Simulation summary

cubic GaSc3N (space group No. 221) by DFT (r2SCAN) -> compression modulus 119 GPa
rhombohedral TiZr3C4 (space group No. 166) by DFT (r2SCAN) -> E_f -0.9 eV atom⁻¹
rhombohedral Cu17Sc2 (space group No. 166) by DFT (r2SCAN) -> cell volume per atom 13 Å³/atom
B2 CoTi, (110)-oriented surface by DFT (r2SCAN) (remark: on (110), with the saddle 0.58 eV below the gas) -> Ea(H2O(g) dissociative adsorption, r2SCAN) 0.00 eV